crystal & space group & case & method & remark & result \\
\hline
Ca and Zr co-doped wurtzite AlN (4.17% and 4.17% of cation sites, respectively) & - & zero pressure, one Al44Ca2Zr2N48 SQS, single-domain state & DFT-r2SCAN & the same calculation in r2SCAN+rVV10 missed its lab check & piezoelectric charge constant d33 7.1 pm/V; piezoelectric charge constant d31 -2.8 pm/V; piezoelectric charge constant d15 -2.9 pm/V; effective thin-film piezoelectric constant d33,f, clamped in plane, along c 5.13 pm/V \\
TiF4* + SiI3* -> TiF3* + SiFI3* on Si-terminated C54-TiSi2 (111) & - & - & RPBE//rev-vdW-DF2 & DFT didn't follow the whole path; further bonds break past the saddle & activation barrier with respect to the separately adsorbed reactants 1.56 eV \\
reaction Cu(dmap)* → Cu(CH3N(CH3)CH2C(CH3)O)* + H* on Cu(111) & - & dmap: 1-dimethylamino-2-propoxide & r2SCAN+rVV10//rev-vdW-DF2 & this method puts whole depositions too far uphill & reaction energy relative to isolated adsorbed species, without coadsorbate interactions 0.46 eV \\
reaction MoOCl4(g) + 4 Zn(C2H5)2(g) → Mo(s) + 4 Zn(C2H5)Cl(g) + 7/2 C2H4(g) + CO(g) + 3 H2(g) & - & - & optB88-vdW//rev-vdW-DF2 & this method missed its lab check, putting depositions too far uphill & E_elec(products) − E_elec(reactants) 1.84 eV; ΔG_rxn (200 °C, each gas at 1 bar) -3.18 eV; ΔG_rxn (300 °C, each gas at 1 bar) -4.06 eV; ΔG_rxn (400 °C, each gas at 1 bar) -4.94 eV \\
the gas-phase dissociative ionization e⁻ + SbOF2 → SbF2 + O⁺ + 2 e⁻ & - & - & B2GP-PLYP-D3(BJ)//ωB97X-D3(BJ) & not checked against measurements & 0 K thermochemical limit for the reaction 16.73 eV \\
zinc-blende carborundum & - & Ru atom occupying a C lattice site (Ru_C) & r2SCAN with HSE06 band edges & - & zero-phonon line for electron capture in charge state +2 1.46 eV; structural relaxation energy after a defect of charge +2 captures an electron 0.39 eV; mean energy of the phonons coupled to electron capture by a center of charge +2 66 meV; S (Huang–Rhys, lower bound) for e⁻ capture at q = +2 5.8; classical electron capture barrier for charge state +2 0.76 eV; free-to-bound emission linewidth at 300 K (electron capture in charge state +2) 0.41 eV \\
alpha-quartz SiO2 & P3221 & As on Si's site next to interstitial H, net spin 1 μB at charge +1 and 0 μB at charge 0, in a metastable form at charge +1 & DFT-HSE06 & it has rearranged away from the named sites; one charge is never the lowest (negative U); such barriers missed their lab check, and real ones can be far lower & Marcus activation energy for hole capture by the defect in charge state 0 0.00 eV \\
silver antimony ditelluride & R-3m & r²SCAN geometry & PBEsol + Boltzmann transport with a constant mean free path & the same calculation in r2SCAN missed its lab check; without dispersion, so weakly bound layers or chains may lie too far apart; the lattice has imaginary phonons at 295 K in one or more functionals; the mean Hall coefficient's sign depends on the scattering that is assumed & ordinary low-field Hall coefficient RH for B ∥ a at 295 K (negative for electrons) 7.06 ×10⁻¹⁰ m³/C; low-field ordinary Hall coeff. (295 K, B ∥ c, n-type negative) 9.39 ×10⁻¹⁰ m³/C; ordinary ⟨RH⟩ (295 K, B → 0, orientation average) 7.84 ×10⁻¹⁰ m³/C \\
unimolecular decomposition of AsClBr2(g) to AsBr2(g) and Cl(g) & - & - & CCSD(T)//ωB97X-D3(BJ) & not checked against measurements & D_0 3.05 eV \\
gaseous Ta(NtBu)(OH) & - & name: (tert-butylimido)(hydroxo)tantalum & r2SCAN-D4//ωB97X-D3(BJ) & not checked against measurements & vertical IP 6.56 eV; IE_ad 6.44 eV; electron affinity (vertical) 0.68 eV; adiabatic electron affinity 0.83 eV; VDE (anion) 1.31 eV \\
gaseous Se(NHMe)2 & - & name: bis(methylamido)selenium & binary-encounter-Bethe (BEB) theory on Hartree-Fock orbitals with an ωB97M-V threshold & not checked against measurements & total electron ionization cross section at 10 eV 0.382 Å²; total electron ionization cross section at 12 eV 1.12 Å²; total electron ionization cross section at 15 eV 2.56 Å²; total electron ionization cross section at 20 eV 5.47 Å²; total electron ionization cross section at 30 eV 9.83 Å²; total electron ionization cross section at 50 eV 13.4 Å² \\
gaseous HfCl(NMe2) & - & name: chloro(dimethylamido)hafnium & r2SCAN-D4//ωB97X-D3(BJ) & not checked against measurements & VDE (anion) 0.80 eV \\